Simulation summary

At the GGA-PBEsol level, the Ni3Sn2Sb(110) surface in Cmcm (11.8 Å film) shows a surface energy of 1.38 J/m2. At the GGA-PBEsol level, the CoNi4(110) surface in I4/m (3.9 Å film) shows a density of states within about 0.2 eV of the Fermi level of 1.849 states/eV per atom, a spin polarisation near the Fermi level of -79.24 % and a largest spin moment on one atom of 1.802 μB. According to HSE12, the ordered Fe2Ga0.5Al2.5(110) surface in P4/mmm (8.2 Å film) has a calculated band gap of 0.00 eV. According to GGA-PBEsol, the AuSb(110) surface in Fm-3m (10.0 Å film) has a density of states within about 0.2 eV of the Fermi level of 0.652 states/eV per atom. According to r²SCAN, VFeSb in P63/mmc has a density of states within about 0.2 eV of the Fermi level of 1.210 states/eV per atom and a spin polarisation near the Fermi level of 11.06 %. At the DFT-LDA level, Bi substituting for Te in InGaSTe in P-6m2 (1 in 8) (remark: doubtful: the moment doesn't fit the electron count, so bands are partly filled on this k-mesh) shows a net spin moment of the cell of 0.515 μB and a largest spin moment on one atom of 0.097 μB. At the HSE level, RbAuS2 in P4/mbm shows a calculated smallest direct gap of 2.645 eV. At the r²SCAN level, the neutral N(i) defect in Co2Pt5Ni5 in C2/m (36-atom cell) (remark: doubtful) shows a net spin moment of the cell of 29.19 μB. At the GGA-PBEsol level, the Zr2CoSi2(010) surface in C2/m (7.7 Å film) shows a work function of 4.21 eV. At the HISS level, As substituting for Si in FeSi2 in P4/mmm (1 in 16) (remark: doubtful) shows a net spin moment of the cell of 4.29 μB. At the r²SCAN level, Tl substituting for Al (site 1 of 5) in InGa2Al5As8 in Cm (1 in 10) shows a lattice constant a of 26.70 Å, a lattice constant b of 4.073 Å, a lattice constant c of 7.063 Å, a mean distance from the doped site to its 4 nearest neighbours of 2.648 Å and a change in volume per atom of 1.757 %. At the GGA-PBEsol level, Ge substituting for In in Au8Ag3In2 in Cmmm (1 in 4) shows a density of states within about 0.4 eV of the Fermi level of 0.298 states/eV per atom.